Task: estimate the PBEsol result for RhNiCuSn in #216 (with the lattice vectors of RhNiCuGa).
Answer: mean magnitude of the group velocity on the Fermi surface 4.963 10⁵ m/s

Task: estimate the mBEEF result for WRu2Cu in P4/mmm (on the lattice of WPt2Cu) (remark: doubtful).
Answer: mean magnitude of the group velocity on the Fermi surface 3.671 10⁵ m/s

Q: What does AM05+SOC give for lanthanum aluminum germanide in #187 (remark: doubtful)?
A: The mean magnitude of the group velocity on the Fermi surface is 3.316 10⁵ m/s.

Q: What does WC give for AgSn₂ in #225 (ε_biax = -1.6% in the (111) plane) (remark: doubtful)?
A: The mean magnitude of the group velocity on the Fermi surface is 10.60 10⁵ m/s.

Q: What does LDA give for Ag2GeSn in P4/mmm (remark: doubtful)?
A: The mean magnitude of the group velocity on the Fermi surface is 9.989 10⁵ m/s.

Task: estimate the PBEsol result for IrPt3 in P4/mmm (remark: doubtful).
Answer: mean magnitude of the group velocity on the Fermi surface 3.339 10⁵ m/s

Task: estimate the r2SCAN-L result for MgTi₂Zr in #99 (remark: doubtful).
Answer: mean magnitude of the group velocity on the Fermi surface 2.002 10⁵ m/s

Q: What does r2SCAN+rVV10 give for CaCu₂Sn in #166 (with the lattice vectors of CaPd₂Sn) (remark: doubtful)?
A: The mean magnitude of the group velocity on the Fermi surface is 8.342 10⁵ m/s.

Task: estimate the r2SCAN result for Zn3Cd in R-3m (on the lattice of Zn3In) (remark: doubtful).
Answer: mean magnitude of the group velocity on the Fermi surface 11.57 10⁵ m/s

Task: estimate the LDA result for diplatinum silicide in #71 (with the lattice vectors of Cu₂Si) (remark: doubtful).
Answer: mean magnitude of the group velocity on the Fermi surface 5.521 10⁵ m/s

Task: estimate the MS1 result for Ba₂AuCu in #123 (remark: doubtful).
Answer: mean magnitude of the group velocity on the Fermi surface 4.218 10⁵ m/s

Q: What does rSCAN give for AuInAg₂ in #123 (remark: doubtful)?
A: The mean magnitude of the group velocity on the Fermi surface is 10.18 10⁵ m/s.

Task: estimate the PBEsol result for Ti₂WPt in #225 (with the lattice vectors of Ti₂WCu) (remark: doubtful).
Answer: mean magnitude of the group velocity on the Fermi surface 3.740 10⁵ m/s

Q: What does LDA give for CrB-type strontium monosilicide (remark: doubtful)?
A: The mean magnitude of the group velocity on the Fermi surface is 3.712 10⁵ m/s.

Task: estimate the LDA result for La₃Ge in #221 (remark: doubtful).
Answer: mean magnitude of the group velocity on the Fermi surface 3.523 10⁵ m/s

Q: What does r2SCAN give for WMoRh2 in Pmm2 (remark: doubtful)?
A: The mean magnitude of the group velocity on the Fermi surface is 5.196 10⁵ m/s.